DFT results

| Compound | System | Theory | Remark | E_int at R = 0.6 Å [eV] | E_int at R = 0.7 Å [eV] | E_int at R = 0.8 Å [eV] | E_int at R = 0.9 Å [eV] | E_int at R = 1 Å [eV] | E_int at R = 1.1 Å [eV] |
|---|---|---|---|---|---|---|---|---|---|
| two-atom system of uncharged Fe and Tc in free space | lowest electronic state found, relative to the separated-atom limit | scalar-relativistic LDA | not checked against measurements | 980.1 | 524.5 | 289.3 | 164.4 | 94.35 | 53.07 |